DFT results

- MgZn3Bi2Sb2N8 (P1, no. 1): r2SCAN volume 14.7 Å³/atom